monoclinic Cd3Pb5Sn2Se4Te6 (space group C2) by HSE06 (remark: doubtful: it includes the strain energy of another functional's geometry) => ΔH_mix relative to Pb4SnSe2Te3 (Imm2) and Cd4SnSe2Te3 (Imm2) 12.99 meV per atom